Relaxed structures from a DFT study of Fe on B's site at the B core of the 30° Shockley partial in BAs (F-43m)

They can include metastable forms and reference structures, such as a clean host or a free molecule. Learned potentials proposed many of the starting structures, and made any amorphous part.

The defect in the dipole's cell (As288B287Fe, net moment 3 μB), relaxed in r2SCAN:
576
Lattice="18.0959 -16.6167 0.8433 17.1672 16.6167 -0.6945 0 0 13.5337" pbc="T T T"
As 10.552 7.945 -0.266
B 12.528 8.63 -0.171
B 24.258 8.641 -0.208
As 12.543 10.712 -0.158
B 14.581 3.104 -0.052
As 14.529 5.176 -0.112
As 20.402 5.177 -0.084
B 16.484 5.865 -0.088
B 22.34 5.876 -0.127
As 16.464 7.936 -0.105
As 22.319 7.938 -0.142
B 18.419 8.624 -0.099
As 18.423 10.696 -0.08
B 14.518 11.397 -0.093
B 20.375 11.383 -0.098
As 18.515 2.413 -0.009
B 20.451 3.109 -0.032
As 14.563 13.475 -0.032
As 20.399 13.454 -0.045
B 16.538 14.167 -0.001
As 16.669 -0.351 0.096
B 12.8 0.333 0.081
B 18.601 0.342 0.082
B 22.672 -2.407 0.241
As 10.906 -0.385 0.153
B 10.94 -2.468 0.257
As 24.708 -5.864 0.384
B 9.05 -5.298 0.401
As 9.052 -3.279 0.396
As 26.692 -3.043 0.426
As 7.089 -5.933 0.5
B 26.678 -5.147 0.472
B 5.173 -2.472 0.605
B 28.737 -2.452 0.682
As 5.223 -0.371 0.738
As 28.863 -0.406 0.799
B 3.339 0.352 0.822
As 34.751 -0.355 0.971
B 32.823 0.354 1.001
As 3.543 2.435 1.002
B 5.549 3.11 1.08
As 5.592 5.188 1.156
B 29.135 3.249 1.263
As 29.158 5.275 1.306
B 7.579 5.851 1.321
As 27.215 2.602 1.434
B 9.564 8.654 1.392
As 9.649 2.365 1.5
As 11.565 5.168 1.496
B 25.255 5.912 1.45
As 13.516 7.941 1.537
As 25.24 7.962 1.456
B 11.609 3.09 1.566
B 23.371 3.124 1.602
As 17.472 5.174 1.614
As 23.326 5.192 1.552
B 13.53 5.863 1.559
B 19.419 5.864 1.605
As 19.396 7.932 1.589
B 15.481 8.629 1.581
B 21.343 8.621 1.56
As 15.491 10.705 1.6
As 21.34 10.684 1.575
B 17.455 11.392 1.62
As 8.092 -0.562 1.746
As 15.579 2.412 1.666
As 21.445 2.42 1.661
B 17.524 3.104 1.667
As 17.493 13.467 1.678
B 19.452 14.162 1.672
As 15.783 -14.17 1.842
B 17.744 -13.474 1.837
As 13.751 -0.36 1.807
As 19.611 -0.349 1.775
B 9.904 0.314 1.811
B 15.681 0.342 1.777
B 21.547 0.348 1.753
As 17.794 -11.401 1.901
B 13.927 -10.669 1.948
B 19.757 -10.713 1.921
As 19.777 -8.638 1.949
B 15.871 -7.932 1.943
As 15.855 -5.868 1.934
B 17.801 -5.179 1.925
As 17.758 -3.11 1.879
B 13.84 -2.43 1.889
B 19.703 -2.419 1.879
As 25.511 -0.316 1.887
As 13.928 -8.617 1.972
B 21.741 -7.954 1.993
As 21.737 -5.876 1.979
B 11.946 -5.207 1.99
B 23.699 -5.183 2.042
As 11.915 -3.14 1.95
As 23.675 -3.102 1.977
B 25.637 -2.384 2.049
As 25.692 -8.667 2.141
B 10.023 -7.975 2.077
As 10.015 -5.927 2.085
B 8.068 -2.567 2.078
As 27.67 -5.864 2.211
B 6.116 -5.251 2.213
As 6.127 -3.2 2.248
B 29.654 -5.2 2.366
As 29.69 -3.118 2.418
B 6.344 0.317 2.407
B 31.679 -2.438 2.506
As 2.377 -0.361 2.494
B 0.457 0.351 2.537
Fe 27.639 0.546 2.468
As 31.784 -0.343 2.657
B 29.854 0.383 2.697
As 6.553 2.385 2.765
As 30.047 2.488 2.909
B 28.169 5.928 3.031
B 8.577 3.027 3.094
B 26.218 3.27 3.14
As 8.577 5.135 3.058
As 26.209 5.283 3.143
As 10.552 7.947 3.118
B 10.554 5.849 3.152
As 22.322 7.936 3.239
B 12.527 8.633 3.213
B 24.265 8.632 3.174
As 12.539 10.719 3.228
As 12.622 2.401 3.308
As 24.337 2.448 3.3
B 14.576 3.101 3.333
B 20.456 3.107 3.347
As 14.526 5.173 3.272
As 20.406 5.176 3.297
B 16.483 5.863 3.295
B 22.346 5.874 3.253
As 16.465 7.936 3.276
B 18.42 8.625 3.283
As 18.426 10.697 3.3
B 14.514 11.402 3.291
B 20.381 11.386 3.283
As 20.414 13.458 3.333
As 18.52 2.413 3.371
As 14.553 13.481 3.353
B 16.528 14.169 3.381
As 18.697 -14.176 3.516
B 20.674 -13.478 3.544
As 16.685 -0.351 3.474
As 22.478 -0.34 3.488
B 12.743 0.333 3.484
B 18.619 0.342 3.457
B 24.371 0.355 3.452
B 14.837 -13.46 3.562
As 14.873 -11.388 3.62
As 20.729 -11.405 3.614
B 16.826 -10.704 3.605
As 16.84 -8.633 3.631
B 18.795 -7.946 3.637
As 18.783 -5.874 3.627
B 14.87 -5.186 3.626
As 14.829 -3.119 3.582
As 20.697 -3.115 3.598
B 10.926 -2.457 3.644
B 16.766 -2.422 3.558
B 22.644 -2.413 3.623
As 10.811 -0.392 3.557
B 22.707 -10.726 3.678
As 11.003 -8.645 3.744
As 22.729 -8.644 3.702
B 12.945 -7.945 3.678
As 12.931 -5.884 3.671
B 20.738 -5.188 3.651
B 24.704 -7.959 3.8
As 24.707 -5.865 3.769
B 9.026 -5.234 3.79
As 9.014 -3.168 3.788
As 26.682 -3.051 3.816
As 7.087 -5.929 3.882
B 26.683 -5.152 3.864
B 5.203 -2.477 3.984
B 28.711 -2.419 4.121
As 5.338 -0.39 4.094
B 3.41 0.342 4.173
As 34.716 -0.352 4.35
B 32.778 0.359 4.39
As 3.556 2.428 4.376
As 28.917 -0.358 4.461
B 27.119 0.54 4.48
B 5.556 3.104 4.451
As 5.597 5.185 4.534
B 29.117 3.199 4.655
As 29.135 5.246 4.698
B 7.582 5.85 4.702
As 27.185 2.54 4.789
B 9.565 8.654 4.778
As 9.623 2.355 4.889
As 11.56 5.162 4.881
As 23.32 5.197 4.943
B 13.528 5.859 4.942
B 25.247 5.926 4.863
As 13.516 7.937 4.919
As 25.236 7.97 4.856
B 21.341 8.619 4.942
As 15.582 2.411 5.046
B 11.597 3.08 4.951
B 17.525 3.103 5.048
B 23.358 3.129 4.991
As 17.473 5.173 4.996
B 19.419 5.863 4.986
As 19.396 7.931 4.97
B 15.482 8.627 4.961
As 15.494 10.703 4.979
As 21.337 10.681 4.958
B 17.458 11.392 4.999
B 19.458 14.162 5.046
As 25.426 -0.316 5.146
B 15.692 0.341 5.146
As 21.433 2.42 5.053
As 17.498 13.467 5.052
As 15.772 -14.169 5.231
B 17.738 -13.473 5.224
As 13.768 -0.36 5.171
As 19.587 -0.35 5.179
B 9.799 0.301 5.248
B 21.508 0.347 5.163
As 17.791 -11.401 5.286
B 13.912 -10.693 5.335
B 19.755 -10.712 5.306
As 19.776 -8.637 5.333
B 15.864 -7.942 5.328
As 15.849 -5.875 5.32
B 17.795 -5.184 5.31
As 11.918 -3.141 5.327
As 17.751 -3.114 5.265
B 13.843 -2.431 5.266
B 19.695 -2.422 5.267
As 13.918 -8.631 5.358
B 21.741 -7.952 5.378
As 10.016 -5.928 5.449
As 21.735 -5.873 5.363
B 11.947 -5.207 5.368
B 23.699 -5.178 5.426
As 23.666 -3.098 5.361
B 25.629 -2.374 5.421
As 25.693 -8.667 5.525
B 10.022 -7.975 5.45
B 8.042 -2.561 5.545
As 27.672 -5.863 5.599
B 6.111 -5.257 5.6
As 6.114 -3.208 5.646
B 29.656 -5.199 5.757
As 29.691 -3.115 5.831
As 2.404 -0.36 5.846
B 6.233 0.336 5.845
B 31.686 -2.434 5.901
As 8.035 -0.557 5.908
B 0.481 0.352 5.891
As 31.808 -0.341 6.09
B 29.881 0.408 6.2
As 6.529 2.397 6.159
As 30.035 2.481 6.316
As 8.573 5.137 6.444
B 28.167 5.921 6.422
B 8.568 3.032 6.481
As 26.227 5.229 6.529
B 10.553 5.848 6.536
As 10.554 7.944 6.501
B 26.244 3.162 6.552
B 22.337 5.877 6.639
As 22.317 7.939 6.624
B 12.53 8.628 6.594
B 24.256 8.644 6.559
As 12.547 10.711 6.609
As 12.632 2.402 6.687
As 24.336 2.445 6.685
B 14.582 3.103 6.713
B 20.446 3.109 6.735
As 14.53 5.173 6.653
As 20.399 5.178 6.682
B 16.485 5.864 6.677
As 16.466 7.935 6.659
B 18.42 8.624 6.665
As 18.424 10.695 6.683
B 14.523 11.395 6.671
B 20.376 11.383 6.666
As 14.573 13.471 6.732
As 20.4 13.454 6.717
B 12.802 0.333 6.848
B 18.594 0.341 6.85
B 24.459 0.376 6.826
As 18.512 2.413 6.757
B 16.547 14.167 6.76
As 18.707 -14.175 6.892
B 20.683 -13.48 6.92
B 16.759 -2.423 6.943
As 10.907 -0.385 6.92
As 16.665 -0.352 6.864
As 22.528 -0.34 6.864
B 14.827 -13.463 6.953
As 14.871 -11.393 7.009
As 20.734 -11.406 6.993
B 16.825 -10.706 6.989
As 16.84 -8.635 7.015
B 18.795 -7.946 7.021
As 18.784 -5.874 7.011
B 14.865 -5.187 7.011
B 20.739 -5.185 7.035
As 14.823 -3.119 6.967
As 20.697 -3.112 6.982
B 10.94 -2.469 7.023
B 22.648 -2.412 7.01
B 22.71 -10.729 7.059
As 10.995 -8.642 7.129
As 22.731 -8.644 7.084
B 12.94 -7.948 7.063
As 12.925 -5.885 7.055
B 24.705 -7.957 7.183
As 24.708 -5.86 7.153
B 9.05 -5.298 7.168
B 26.682 -5.14 7.245
As 9.052 -3.278 7.163
As 26.684 -3.028 7.204
As 7.087 -5.931 7.265
B 5.173 -2.471 7.368
B 28.707 -2.378 7.522
As 5.224 -0.37 7.497
B 3.341 0.353 7.579
As 34.779 -0.355 7.72
B 32.868 0.355 7.761
As 3.545 2.435 7.766
B 5.55 3.111 7.845
As 28.852 -0.291 7.895
As 5.594 5.189 7.922
B 29.112 3.194 8.061
As 29.137 5.243 8.088
B 7.58 5.852 8.087
B 25.244 5.931 8.226
As 25.234 7.974 8.225
B 9.567 8.654 8.158
As 9.649 2.364 8.266
As 27.178 2.536 8.265
B 11.61 3.089 8.333
As 11.566 5.166 8.263
As 23.319 5.199 8.322
B 13.532 5.859 8.323
As 13.52 7.934 8.3
B 15.484 8.625 8.345
B 21.341 8.623 8.327
As 21.339 10.686 8.341
As 15.579 2.412 8.434
As 21.433 2.422 8.433
B 17.523 3.104 8.436
B 23.355 3.132 8.376
As 17.472 5.174 8.382
B 19.418 5.865 8.373
As 19.396 7.933 8.356
As 15.497 10.7 8.364
B 17.459 11.391 8.384
As 17.502 13.465 8.44
B 19.459 14.162 8.435
As 8.091 -0.561 8.511
B 15.682 0.342 8.546
B 21.522 0.349 8.533
As 15.796 -14.17 8.608
B 17.752 -13.471 8.602
As 17.753 -3.113 8.648
As 13.751 -0.36 8.575
As 19.596 -0.349 8.551
As 25.392 -0.296 8.569
B 9.904 0.314 8.577
As 17.797 -11.399 8.668
B 13.913 -10.692 8.721
B 19.76 -10.711 8.687
As 13.919 -8.631 8.741
As 19.778 -8.637 8.716
B 15.865 -7.941 8.711
As 15.85 -5.874 8.702
As 21.736 -5.873 8.746
B 17.796 -5.184 8.693
As 11.914 -3.14 8.718
As 23.666 -3.096 8.747
B 13.84 -2.43 8.656
B 19.696 -2.421 8.65
B 10.02 -7.972 8.847
B 21.743 -7.951 8.76
B 11.945 -5.206 8.758
B 23.7 -5.176 8.81
B 8.067 -2.566 8.844
B 25.621 -2.362 8.808
As 25.694 -8.665 8.908
As 10.014 -5.924 8.852
B 27.168 0.578 8.943
As 27.679 -5.862 8.976
B 6.114 -5.247 8.979
As 6.126 -3.197 9.014
B 29.666 -5.202 9.13
As 29.711 -3.12 9.192
B 6.341 0.318 9.172
B 31.715 -2.443 9.273
As 2.393 -0.361 9.254
B 0.484 0.351 9.295
As 31.919 -0.355 9.431
B 30.043 0.352 9.491
As 6.553 2.385 9.531
As 30.087 2.456 9.682
As 8.578 5.135 9.824
B 28.169 5.93 9.803
B 8.577 3.026 9.86
B 26.213 3.295 9.919
As 26.207 5.301 9.906
B 10.555 5.848 9.918
As 10.554 7.944 9.883
B 24.26 8.643 9.941
As 14.527 5.173 10.039
B 22.342 5.877 10.024
As 16.465 7.936 10.044
As 22.319 7.941 10.008
B 12.532 8.623 9.973
As 12.55 10.702 9.986
As 12.622 2.401 10.075
As 18.519 2.414 10.142
As 24.332 2.46 10.07
B 14.576 3.101 10.101
B 20.454 3.109 10.121
As 20.404 5.178 10.067
B 16.483 5.864 10.063
B 18.42 8.625 10.051
As 18.427 10.697 10.068
B 14.524 11.391 10.056
B 20.381 11.387 10.051
As 14.575 13.467 10.117
As 20.414 13.459 10.101
B 16.547 14.166 10.147
As 16.686 -0.35 10.247
B 18.62 0.343 10.234
B 24.376 0.369 10.213
As 18.707 -14.175 10.28
B 14.853 -13.461 10.328
B 20.68 -13.476 10.309
B 16.765 -2.421 10.327
As 10.81 -0.391 10.324
As 22.488 -0.336 10.259
B 12.743 0.333 10.252
As 14.882 -11.391 10.389
As 20.733 -11.403 10.38
B 16.832 -10.703 10.371
B 22.71 -10.724 10.444
As 16.843 -8.632 10.398
B 12.944 -7.944 10.445
B 18.797 -7.944 10.404
As 12.931 -5.884 10.437
As 18.785 -5.873 10.394
B 14.87 -5.186 10.394
B 20.74 -5.185 10.418
As 14.829 -3.118 10.35
As 20.698 -3.112 10.367
B 10.926 -2.455 10.411
B 22.646 -2.408 10.395
As 11.004 -8.643 10.511
As 22.733 -8.641 10.468
As 24.714 -5.858 10.534
B 24.707 -7.955 10.565
As 7.084 -5.922 10.649
B 9.025 -5.23 10.557
B 26.691 -5.143 10.621
As 9.013 -3.165 10.555
As 26.707 -3.036 10.573
B 5.203 -2.476 10.753
B 27.251 0.568 10.772
B 28.748 -2.402 10.875
As 5.338 -0.39 10.864
B 3.409 0.343 10.944
As 34.775 -0.356 11.117
As 29.025 -0.323 11.12
As 3.557 2.429 11.144
B 32.873 0.353 11.151
B 5.556 3.104 11.219
As 5.597 5.186 11.3
B 29.144 3.197 11.404
As 27.224 2.523 11.49
As 29.15 5.245 11.459
B 7.582 5.849 11.468
B 9.565 8.653 11.541
As 11.559 5.162 11.648
B 25.247 5.94 11.621
As 25.235 7.979 11.618
As 9.622 2.355 11.656
B 11.596 3.081 11.719
As 23.323 5.2 11.712
B 13.528 5.859 11.71
As 13.516 7.937 11.687
As 19.395 7.932 11.739
B 15.482 8.626 11.731
B 21.34 8.621 11.711
As 21.336 10.682 11.728
As 25.562 -0.278 11.83
As 15.582 2.412 11.815
As 21.442 2.422 11.824
B 17.525 3.105 11.818
B 23.365 3.13 11.766
As 17.473 5.174 11.765
B 19.419 5.865 11.756
As 15.495 10.701 11.75
B 17.458 11.392 11.77
As 17.5 13.466 11.825
B 19.46 14.162 11.818
As 13.767 -0.359 11.939
B 15.691 0.342 11.916
B 21.541 0.35 11.942
As 15.797 -14.171 11.995
B 17.751 -13.469 11.989
As 17.756 -3.111 12.033
B 13.843 -2.429 12.034
B 19.701 -2.419 12.037
As 19.607 -0.347 11.954
B 9.797 0.302 12.015
As 17.798 -11.397 12.052
B 13.921 -10.687 12.098
B 19.76 -10.708 12.072
As 13.923 -8.627 12.123
As 19.78 -8.633 12.1
B 15.868 -7.938 12.094
B 21.746 -7.947 12.144
As 15.853 -5.871 12.086
As 21.743 -5.866 12.128
B 11.948 -5.205 12.134
B 17.799 -5.181 12.077
As 11.918 -3.14 12.093
As 23.69 -3.082 12.123
B 10.022 -7.969 12.215
As 10.016 -5.924 12.214
B 23.71 -5.169 12.19
B 25.659 -2.352 12.17
As 25.694 -8.668 12.29
B 8.041 -2.56 12.313
As 27.675 -5.865 12.359
B 6.11 -5.255 12.369
As 6.113 -3.207 12.416
B 29.668 -5.22 12.503
As 29.716 -3.153 12.557
As 2.407 -0.361 12.627
B 6.231 0.335 12.616
B 31.705 -2.444 12.653
As 8.033 -0.557 12.678
B 0.485 0.35 12.674
As 31.874 -0.35 12.806
B 29.975 0.373 12.845
As 6.527 2.397 12.927
As 30.053 2.464 13.066
B 8.566 3.032 13.248
As 8.572 5.137 13.211
B 28.176 5.931 13.175
B 26.274 3.168 13.265
As 26.24 5.231 13.264
B 10.552 5.849 13.303
As 24.375 2.443 13.447
As 12.631 2.402 13.454
As 22.61 -0.334 13.633
B 24.595 0.384 13.592
As 18.708 -14.176 13.663
B 14.834 -13.462 13.711
B 20.683 -13.48 13.689
As 14.825 -3.117 13.734
As 20.712 -3.104 13.747
B 16.761 -2.421 13.71
As 14.878 -11.389 13.771
As 20.734 -11.406 13.761
B 16.829 -10.703 13.754
B 22.71 -10.729 13.826
As 16.844 -8.631 13.781
B 12.944 -7.942 13.827
B 18.799 -7.942 13.787
As 12.927 -5.882 13.82
As 18.79 -5.869 13.777
B 14.867 -5.184 13.777
B 20.747 -5.18 13.801
As 10.999 -8.635 13.889
As 22.731 -8.645 13.85
B 24.704 -7.96 13.948
